Task: estimate the DFT (r2SCAN) result for La2CrB10 [Pbam].
Answer: states at the Fermi level per eV per atom of its element (La 5d) 0.35, states at the Fermi level per eV per atom of its element (La 4f) 0.072, states at the Fermi level per eV per atom of its element (Cr 3d) 0.47 and states at the Fermi level per eV per atom of its element (B 2p) 0.071

Task: estimate the DFT (r2SCAN) result for VCr<sub>3</sub>Rh<sub>4</sub> [I4/mmm].
Answer: shear modulus 96.5 GPa, Young's modulus 248 GPa, Poisson ratio 0.28, density 9.44 g/cm³, hydrostatic bulk modulus 191 GPa and universal anisotropy index 1.0

Q: What does DFT (r2SCAN) give for CaIrIn<sub>4</sub> [Pmma]?
A: The interband ε2 (0.5 eV) is 27, the interband ε2 (0.75 eV) is 15, the interband ε2 (1 eV) is 15, the interband ε2 (1.25 eV) is 20, the interband ε2 (1.5 eV) is 30 and the interband ε2 (2 eV) is 34.

Q: What does DFT (r2SCAN) give for LiGdSeS [R3m]?
A: The shear modulus is 23.8 GPa, the Young's modulus is 60.8 GPa, the Poisson ratio is 0.28, the density is 5.12 g/cm³, the hydrostatic bulk modulus is 44.2 GPa and the universal anisotropy index is 1.3.

Q: What does DFT (r2SCAN) give for V<sub>4</sub>PtGa [Cmc2<sub>1</sub>]?
A: The interband ε2 (0.5 eV) is 99, the interband ε2 (0.75 eV) is 67, the interband ε2 (1 eV) is 59, the interband ε2 (1.25 eV) is 42, the interband ε2 (1.5 eV) is 34 and the interband ε2 (2 eV) is 31.

Task: estimate the r2SCAN+rVV10 result for SrCaN [P3m1].
Answer: energy of formation -0.8 eV/atom

Task: estimate the DFT (r2SCAN) result for LaBi<sub>2</sub>O<sub>4</sub>I [P4/mmm].
Answer: bulk over shear modulus 1.88, longitudinal sound speed 3.79 km/s, transverse sound speed 2.11 km/s, mean sound speed 2.35 km/s, Debye temperature 259 K and minimum lattice thermal conductivity 0.61 W/(m K)

Task: estimate the DFT (r2SCAN) result for FeNi<sub>9</sub>Sn<sub>2</sub> [P4/mmm].
Answer: states at Fermi level with spin-orbit coupling 0.41 per eV per atom